DFT (LDA) predicts that orthorhombic niobium vanadium tungsten silicide NbVWSi6 (space group #42) has a calculated band gap of 0.00 eV.
RS-DDH+SOC predicts that rhombohedral lanthanum scandium indium nitride La2Sc3In2N7 (space group #160) (using the Y2Sc3In2N7 cell parameters) has a calculated band gap of 1.05 eV.
DFT-HSE06 gives triclinic ordered TaSb1.5As0.5 (space group #1) a calculated band gap of 0.00 eV.
DFT-HSE06 predicts that tetragonal ordered Hf0.75Ti0.25C (space group #123) has a calculated band gap of 0.00 eV.
DFT-HSE06 predicts that monoclinic strontium platinum arsenide SrPtAs2 (space group #10) has a calculated band gap of 0.00 eV.
DFT-PBEsol gives trigonal tantalum titanium carbide Ta4Ti2C3 (space group #157) a calculated band gap of 0.00 eV.
vdW-DF predicts that hexagonal Sc-Ti compound ScTi5 (space group #189) has a calculated band gap of 0.00 eV.
DFT-HSE06 predicts that cubic Ba-Zn-Sn compound Ba2ZnSn (space group #225) (remark: doubtful: the gap is so narrow that the bands may be crossed or inverted) has a calculated band gap of 0.12 eV.
HSE12s+SOC gives rhombohedral Rh-Cu compound RhCu5 (space group #155) a calculated band gap of 0.00 eV.
DFT-HSE06 predicts that tetragonal Sr-Mg-Au-Sn compound SrMgAu2Sn (space group #119) has a calculated band gap of 0.00 eV.
DFT-r2SCAN predicts that tetragonal strontium scandium oxide Sr3Sc2O6 (space group #139) has a calculated band gap of 3.03 eV.
DFT-HSE06 predicts that tetragonal TiNbCN (space group #119) has a calculated band gap of 0.00 eV.